DFT results

Compound	Symmetry	System	Theory	Remark	Substitution energy E_sub [eV]
ordered Ga0.5Al0.5N	P3m1	point defect Sn_{Ga} (site 2 of 2), 1-in-8 replacement	GGA-PBEsol	-	3.35
Mg2Zn3S5	R3m	In substituting for Mg (site 2 of 2), 1 in 8	GGA-PBEsol	-	2.91
Cu3Al4	C2/m	point defect Ga_{Al} (next to 5 Al and 7 Cu), 1-in-20 replacement	r²SCAN	doubtful: it includes the strain energy of another functional's geometry	0.23
LiCaSn	P-6m2	point defect Zn_{Li} (3-fold site), 1-in-12 replacement	rev-vdW-DF2	doubtful: it includes the strain energy of another functional's geometry	-0.04